Calculated properties

manganese phosphorus triselenide (R-3) by r2SCAN+rVV10 => crystal density 4.58 g/cm^3, energy relative to the most stable decomposition products -61 meV per atom, cohesion energy 3.53 eV atom⁻¹
C14 Ti2Ni3Si(20-21) slab, no spin by PBEsol => E_surf 2.5 J m-2